Task: estimate the r2SCAN result for CsRb4AgAu4 (P4/mmm).
Answer: volume 35.9 Å³/atom

Q: What does HSEsol give for K2AgI3 (Pnma)?
A: The net moment is 0.00 μB/atom.